HISS run on monoclinic HfO2, Rh interstitial, total magnetization (μB): 1 for q = 0, 0 for q = -1 (remark: one charge is never the lowest (negative U); a lower electronic state was found; one vibration describes it poorly; such barriers missed their lab check, and real ones can be far lower) finished: classical capture barrier from the configuration-coordinate curves (electron capture at charge 0) = 0.05 eV, Marcus capture barrier (electron capture at charge 0) = 0.00 eV